First-principles data

Ti<sub>3</sub>WSi<sub>8</sub> (C2, monoclinic), O<sub>i</sub><sup>0</sup>, 36-atom cell, from the pure elements by r2SCAN+D3(BJ) (remark: doubtful: it includes the strain energy of another functional's geometry) -> defect formation enthalpy ΔH<sub>f</sub> -0.78 eV